bixbyite In$_{2}$O$_{3}$, N-for-O substitution ($\mathrm{N_{O}}$), charge state 0, C1 symmetry by RPBE at r²SCAN's lattice -> mean distance from N to 3 In neighbours (for the defect's N) 2.166 Å